Compound & Symmetry & Case & Method & Remark & Isotropic component of the ⁵⁷Fe A tensor [MHz] & Anisotropic ⁵⁷Fe hyperfine coupling constant b (A∥ = a + 2b) [MHz] \\
\hline
GaN (gallium(III) nitride) & - & Fe–Sc defect pair (FeGa–ScGa), charge 0, spin 5/2, about C1 symmetry, nucleus: Fe with 4 N at 1.94 to 1.97 Å, part of the defect and with the most spin & DD-PBE0 on HSE06 geometries & transition-metal guests' couplings missed their lab check; the orbital term is left out, and may be large & -14.5 & 0.10 \\
3C-SiC & F-43m & Fe on Si's site, 3C polytype, charge 0, spin 2, about C3v symmetry, nucleus: Fe with 4 C at 1.97 to 1.99 Å, part of the defect and with the most spin & PBEsol on HSE06 geometries & transition-metal guests' couplings missed their lab check; may be spin-contaminated; the orbital term is left out, and may be large & -7.33 & -1.96 \\